Computed values

## Ru(0001), with a quarter layer of O in hcp hollows (2×2), after adsorbing 11.9 Cl per nm², removal of one surface atom as RuCl(g), 1.01 nm² cell
r²SCAN+rVV10 results
remark: not checked against measurements; a rebuilt layer, which a real surface needn't reach; an upper bound
removal energy (at the easiest site found, with any ligands taken from the surface): 5.29 eV

## polar orthorhombic (Pca21) ZrO2 with Ba on 6.25% of the cation sites and compensating vacancies on 3.12% of the O sites, stress-free, one quasi-random Zr30Ba2O62 cell
r²SCAN+rVV10 results
remark: not checked against measurements
Hill bulk modulus: 178 GPa
Hill shear modulus: 93 GPa

## ordered Ge0.25Si0.75 (space group P-4m2, tetragonal), substitutional vanadium on the Si site, ordered alloy, 2g site coordinated by 2 Si and 2 Ge, mean distance 2.38 Å
DD-RSH-CAM results
remark: this method missed its lab check
highest stable charge: 0.00 e
lowest stable charge: -1 e

## amorphous In-Ga-Zn-O (In:Ga:Zn = 1:2:1), O atom (bonded to 1 In, 1 Ga and 1 Zn; 2.98 Å from the defect) at an O vacancy (charge 0; the missing O was bonded to 2 Ga and 1 Zn; nearest metals Zn at 1.6 Å, Ga at 1.6 Å, Ga at 1.6 Å, Ga at 3.1 Å and Ga at 3.3 Å)
r2SCAN results
remark: such values missed their lab check; a learned potential made the glass
quadrupole coupling C_Q of ¹⁷O: 5.35 MHz
field-gradient asymmetry η: 0.09

## gas-phase reaction Si(OEt)4 + NH3 → Si(NH2)(OEt)3 + EtOH
transition-state theory on ωB97M-V//PBE0-D3(BJ) results
remark: not checked against measurements; the barrier from the reactants' complex may be much higher
log10 of the rate per molecule in s⁻¹ under 100 Pa of the co-reactant (200 °C): -11.3
log10 of the rate per molecule in s⁻¹ under 100 Pa of the co-reactant (300 °C): -9.0
log10 of the rate per molecule in s⁻¹ under 100 Pa of the co-reactant (400 °C): -7.3

## the gas-phase dissociation AlCl2 → AlCl + Cl
ωB97M-V//ωB97X-D3(BJ) results
remark: not checked against measurements
bond dissociation energy at 0 K: 2.84 eV

## cobalt monosilicide (CoSi) (space group P213, cubic), substitutional Zn on the Si site
RPBE + defect scattering theory results
remark: not checked against measurements; only the initial slope, as a whole at.% may add far less; may not be converged with the cell's size
residual resistivity in the dilute limit: 171 μΩ cm per at.%

## LiNbO3 (space group R3c), cleavage on the (01-12) plane, LiNbO3-type structure
r2SCAN results
remark: this method missed its lab check; may depend on the slab's thickness; leaves out plastic flow and lattice trapping
Griffith mode-I fracture toughness (lowest over the crack front's directions): 0.56 MPa m^0.5
Griffith mode-I fracture toughness (highest over the crack front's directions): 0.57 MPa m^0.5